DFT results

Task: estimate the PBEsol result for ordered Ge0.5Si2.5C [#160].
Answer: formation energy 0.31 eV/atom

Task: estimate the MACE-MPA-0 (machine-learned potential) result for EuH2 [Pnma].
Answer: formation energy -0.66 eV/atom

Task: estimate the PBE result for rock-salt magnesium oxide (+2.4% biaxial strain in the (001) plane).
Answer: CBM effective mass 0.34 mₑ

Q: What does PBEsol give for zinc-blende ZnS [#216] (-1.6% uniaxial strain along [001])?
A: The CBM effective mass is 0.17 mₑ.
Experiment gives unstrained ZnS (zincblende, F-43m) an electron mass of 0.34 m_e (average mass at zone centre).

Q: What does revPBE give for Mn2SO4 [#13]?
A: The total magnetic moment per atom is 1.43 Bohr magnetons per atom.

Task: estimate the PBEsol result for HgZnTe2 [R3m].
Answer: lowest zone-centre optic mode frequency (negative when imaginary) 26.79 cm-1

Task: estimate the PBE result for Zr2PtNiSn2 [R3m] (+3% uniaxial strain along [1-100], other dimensions held) (remark: doubtful).
Answer: CBM effective mass 0.89 mₑ

Task: estimate the PBE result for Li4HgGeO4 [#12] (at 3 GPa).
Answer: N(E) within ~0.2 eV of EF 0.162 states/eV per atom